clean c-TaN(100) substrate, distorted, after CF adsorption, undissociated, 0.65 molecules/nm² / vdW-DF2 (remark: distant slab atoms move, so it may depend on the cell's size; the thin slab distorts; the surface is metastable, as it has a lower form; at best metastable, as a reacted form is lower in r2SCAN+rVV10) / d<sub>min</sub>(C_ads-Ta_surf) 2.21 Å